DFT results

[r2SCAN+rVV10] non-crystalline Si34.4Ca6.1O28.6N30.9 (remark: a learned potential made the glass; this method failed its lab check; its conductivities tend to be low): Allen-Feldman thermal conductivity (600 K) = 1.32 W/(m K)
[r2SCAN+rVV10] amorphous Si85Y15 oxide (remark: a learned potential made the glass; this method failed its lab check; its conductivities tend to be low): Allen-Feldman thermal conductivity (100 K) = 0.429 W/(m K), Allen-Feldman thermal conductivity (150 K) = 0.588 W/(m K), Allen-Feldman thermal conductivity (200 K) = 0.698 W/(m K), Allen-Feldman thermal conductivity (250 K) = 0.778 W/(m K), Allen-Feldman thermal conductivity (400 K) = 0.923 W/(m K), Allen-Feldman thermal conductivity (500 K) = 0.977 W/(m K)
[r2SCAN+rVV10] non-crystalline arsenic-antimony-selenium (27 at.% As, 23 at.% Sb and 50 at.% Se) (remark: a learned potential made the glass; this method failed its lab check; its conductivities tend to be low): Allen-Feldman thermal conductivity (100 K) = 0.147 W/(m K), Allen-Feldman thermal conductivity (150 K) = 0.156 W/(m K), Allen-Feldman thermal conductivity (200 K) = 0.159 W/(m K), Allen-Feldman thermal conductivity (250 K) = 0.161 W/(m K), Allen-Feldman thermal conductivity (400 K) = 0.163 W/(m K), Allen-Feldman thermal conductivity (500 K) = 0.163 W/(m K)
[r2SCAN+rVV10] non-crystalline Si26.8Al6.1Zr5.4O38.3N23.5 (remark: a learned potential made the glass; this method failed its lab check; its conductivities tend to be low): Allen-Feldman thermal conductivity (100 K) = 0.419 W/(m K), Allen-Feldman thermal conductivity (150 K) = 0.622 W/(m K), Allen-Feldman thermal conductivity (200 K) = 0.773 W/(m K), Allen-Feldman thermal conductivity (250 K) = 0.886 W/(m K), Allen-Feldman thermal conductivity (400 K) = 1.09 W/(m K), Allen-Feldman thermal conductivity (500 K) = 1.16 W/(m K)
[r2SCAN+rVV10] non-crystalline Hf13.9Zr12.2Al8.7O65.2 (remark: a learned potential made the glass; this method failed its lab check; its conductivities tend to be low): Allen-Feldman thermal conductivity (600 K) = 1.08 W/(m K)
[r2SCAN+rVV10] non-crystalline Sn24.2Ga6.9Zn5.1O63.8 (remark: a learned potential made the glass; this method failed its lab check; its conductivities tend to be low): Allen-Feldman thermal conductivity (100 K) = 0.454 W/(m K), Allen-Feldman thermal conductivity (150 K) = 0.608 W/(m K), Allen-Feldman thermal conductivity (200 K) = 0.715 W/(m K), Allen-Feldman thermal conductivity (250 K) = 0.790 W/(m K), Allen-Feldman thermal conductivity (400 K) = 0.909 W/(m K), Allen-Feldman thermal conductivity (500 K) = 0.945 W/(m K)
[r2SCAN+rVV10] amorphous Si89Zr11 oxide (remark: a learned potential made the glass; the cells have voids; this method failed its lab check; its conductivities tend to be low): Allen-Feldman thermal conductivity (600 K) = 0.983 W/(m K)
[r2SCAN+rVV10] non-crystalline Hf24.7Si3Zr3Ta2.3O67.1 (remark: a learned potential made the glass; this method failed its lab check; its conductivities tend to be low): Allen-Feldman thermal conductivity (100 K) = 0.391 W/(m K), Allen-Feldman thermal conductivity (150 K) = 0.544 W/(m K), Allen-Feldman thermal conductivity (200 K) = 0.661 W/(m K), Allen-Feldman thermal conductivity (250 K) = 0.747 W/(m K), Allen-Feldman thermal conductivity (400 K) = 0.888 W/(m K), Allen-Feldman thermal conductivity (500 K) = 0.931 W/(m K)
[r2SCAN+rVV10] amorphous Hf73Lu16Al11 oxynitride with 50% N (remark: a learned potential made the glass; this method failed its lab check; its conductivities tend to be low): Allen-Feldman thermal conductivity (100 K) = 0.391 W/(m K), Allen-Feldman thermal conductivity (150 K) = 0.523 W/(m K), Allen-Feldman thermal conductivity (200 K) = 0.627 W/(m K), Allen-Feldman thermal conductivity (250 K) = 0.705 W/(m K), Allen-Feldman thermal conductivity (400 K) = 0.836 W/(m K), Allen-Feldman thermal conductivity (500 K) = 0.878 W/(m K)
[r2SCAN+rVV10] amorphous Al51Si37P12 oxide (remark: a learned potential made the glass; this method failed its lab check; its conductivities tend to be low): Allen-Feldman thermal conductivity (100 K) = 0.456 W/(m K), Allen-Feldman thermal conductivity (150 K) = 0.655 W/(m K), Allen-Feldman thermal conductivity (200 K) = 0.800 W/(m K), Allen-Feldman thermal conductivity (250 K) = 0.905 W/(m K), Allen-Feldman thermal conductivity (400 K) = 1.09 W/(m K), Allen-Feldman thermal conductivity (500 K) = 1.16 W/(m K)
[r2SCAN+rVV10] non-crystalline Hf19.3Ge10Si4O66.7 (remark: a learned potential made the glass; this method failed its lab check; its conductivities tend to be low): Allen-Feldman thermal conductivity (600 K) = 0.763 W/(m K)
[r2SCAN+rVV10] non-crystalline Bi14Ta4.2Te16.8O65 (remark: a learned potential made the glass; this method failed its lab check; its conductivities tend to be low): Allen-Feldman thermal conductivity (100 K) = 0.287 W/(m K), Allen-Feldman thermal conductivity (150 K) = 0.370 W/(m K), Allen-Feldman thermal conductivity (200 K) = 0.430 W/(m K), Allen-Feldman thermal conductivity (250 K) = 0.472 W/(m K), Allen-Feldman thermal conductivity (400 K) = 0.541 W/(m K), Allen-Feldman thermal conductivity (500 K) = 0.563 W/(m K)
[r2SCAN+rVV10] non-crystalline arsenic-tellurium (31 at.% As and 69 at.% Te) (remark: a learned potential made the glass; this method failed its lab check; its conductivities tend to be low): Allen-Feldman thermal conductivity (100 K) = 0.128 W/(m K), Allen-Feldman thermal conductivity (150 K) = 0.132 W/(m K), Allen-Feldman thermal conductivity (200 K) = 0.134 W/(m K), Allen-Feldman thermal conductivity (250 K) = 0.134 W/(m K), Allen-Feldman thermal conductivity (400 K) = 0.135 W/(m K), Allen-Feldman thermal conductivity (500 K) = 0.135 W/(m K)
[r2SCAN+rVV10] non-crystalline ZTO (Zn:Sn = 56:44) (remark: a learned potential made the glass; this method failed its lab check; its conductivities tend to be low): Allen-Feldman thermal conductivity (100 K) = 0.452 W/(m K), Allen-Feldman thermal conductivity (150 K) = 0.590 W/(m K), Allen-Feldman thermal conductivity (200 K) = 0.683 W/(m K), Allen-Feldman thermal conductivity (250 K) = 0.747 W/(m K), Allen-Feldman thermal conductivity (400 K) = 0.846 W/(m K), Allen-Feldman thermal conductivity (500 K) = 0.875 W/(m K)
[r2SCAN+rVV10] non-crystalline Hf31.7Lu7.9O30.2N30.2 (remark: a learned potential made the glass; this method failed its lab check; its conductivities tend to be low): Allen-Feldman thermal conductivity (100 K) = 0.410 W/(m K), Allen-Feldman thermal conductivity (150 K) = 0.542 W/(m K), Allen-Feldman thermal conductivity (200 K) = 0.645 W/(m K), Allen-Feldman thermal conductivity (250 K) = 0.721 W/(m K), Allen-Feldman thermal conductivity (400 K) = 0.846 W/(m K), Allen-Feldman thermal conductivity (500 K) = 0.884 W/(m K)
[r2SCAN+rVV10] non-crystalline Al28.3Li8.5Ti5.5O57.7 (remark: a learned potential made the glass; this method failed its lab check; its conductivities tend to be low): Allen-Feldman thermal conductivity (100 K) = 0.541 W/(m K), Allen-Feldman thermal conductivity (150 K) = 0.850 W/(m K), Allen-Feldman thermal conductivity (200 K) = 1.09 W/(m K), Allen-Feldman thermal conductivity (250 K) = 1.26 W/(m K), Allen-Feldman thermal conductivity (400 K) = 1.55 W/(m K), Allen-Feldman thermal conductivity (500 K) = 1.64 W/(m K)